Computed values

a-SiO$_{2}$ with a surface OH coverage of 4.1 per nm², reaction [C2H3O2]* + RuCp2 → C5H5* + [C2H3O2]Ru(C5H5) (RuCp2 = bis(cyclopentadienyl)ruthenium) at a full inhibitor layer of acetic acid (bound by AcOH + OH* → C2H3O2* + H2O; 3.4 per nm²), less one molecule per cell,, 1.45 nm² cell, gas at 10 Pa; transition-state theory on optB88-vdW//r2SCAN+rVV10 (remark: not checked against measurements; from a constrained structure, not a true saddle; one patch of a glass that a learned potential made; the slab has a lower form; with estimated vibrations); lg(r$_{net}$ / s⁻¹) per site, competing pathways excluded, T = 150 °C -24.8; lg(r$_{net}$ / s⁻¹) per site, competing pathways excluded, T = 250 °C -20.3; lg(r$_{net}$ / s⁻¹) per site, competing pathways excluded, T = 350 °C -16.8
amorphous Al2O3 with 7.2 OH per nm², reaction Mo(cht)(CO)3 → Mo(cht)(CO)2* + CO (Mo(cht)(CO)3 = tricarbonyl(cycloheptatriene)molybdenum) at a full inhibitor layer of (dimethylamino)trimethylsilane (bound by SiMe3(NMe2) + H* → SiC3H9* + C2H7N; 2.7 per nm²), less one molecule per cell,, 1.11 nm² cell, gas at 10 Pa; transition-state theory on ωB97M-V//r2SCAN+rVV10 (remark: not checked against measurements; an unconfirmed saddle; one patch of a glass that a learned potential made; the slab has a lower form; with estimated vibrations); lg(r$_{net}$ / s⁻¹) per site, competing pathways excluded, T = 150 °C -8.5; lg(r$_{net}$ / s⁻¹) per site, competing pathways excluded, T = 250 °C -7.4; lg(r$_{net}$ / s⁻¹) per site, competing pathways excluded, T = 350 °C -6.7
amorphous Si3N4 with 4.3 NH2 and 4.3 NH per nm², reaction N-H* + Ru(C6H6)(chd) → N-Ru(C6H6)(chd·H)* (Ru(C6H6)(chd) = (benzene)(1,3-cyclohexadiene)ruthenium), 1.16 nm² cell, gas at 10 Pa; transition-state theory on HSE06-D3(BJ)//r2SCAN+rVV10 (remark: r2SCAN+rVV10 missed its lab check on sticking probabilities; a lower path may exist; its edge-sharing tetrahedra may be unusually reactive; one patch of a glass that a learned potential made; other bonds change too; the product can fall back, so it assumes a further step that takes 1 s; the slab has a lower form); lg(r$_{net}$ / s⁻¹) per site, competing pathways excluded, T = 150 °C -15.2; lg(r$_{net}$ / s⁻¹) per site, competing pathways excluded, T = 250 °C -15.2; lg(r$_{net}$ / s⁻¹) per site, competing pathways excluded, T = 350 °C -15.2; lg(r$_{net}$ / s⁻¹) per site, competing pathways excluded, T = 450 °C -15.2
bare ruthenium(0001), reaction [C5H14NSi]* + HfCpCl3 → Cl* + [C5H14NSi]Hf(C5H5)Cl2* (HfCpCl3 = trichloro(cyclopentadienyl)hafnium) at a full inhibitor layer of (dimethylamino)trimethylsilane (bound by SiMe3(NMe2) → SiC5H14N* + ½ H2; 1.9 per nm²), 1.57 nm² cell, gas at 10 Pa; transition-state theory on r2SCAN+rVV10 (remark: not checked against measurements; an unconfirmed saddle; the product can fall back, so it assumes a further step that takes 1 s; with estimated vibrations); lg(r$_{net}$ / s⁻¹) per site, competing pathways excluded, T = 150 °C -14.3; lg(r$_{net}$ / s⁻¹) per site, competing pathways excluded, T = 250 °C -14.3; lg(r$_{net}$ / s⁻¹) per site, competing pathways excluded, T = 350 °C -14.3
bare tungsten(110), reaction MoO2Cl2 → MoO2Cl* + Cl* at a full inhibitor layer of butylphosphonic acid (bound by BuPO3H2 → PC4H10O3* + ½ H2; 5.4 per nm²), less one molecule per cell,, 1.48 nm² cell, gas at 10 Pa; transition-state theory on optB88-vdW//r2SCAN+rVV10 (remark: not checked against measurements; from a constrained structure, not a true saddle; other bonds change too; the adsorbed precursor is ionized, so this holds only at about one per cell; the inhibitors move aside, over an unknown barrier; the reference layer relaxed to a lower form; the top may be a constrained point on the way into the layer; with estimated vibrations); lg(r$_{net}$ / s⁻¹) per site, competing pathways excluded, T = 250 °C 2.7; lg(r$_{net}$ / s⁻¹) per site, competing pathways excluded, T = 400 °C 2.2; lg(r$_{net}$ / s⁻¹) per site, competing pathways excluded, T = 550 °C -0.5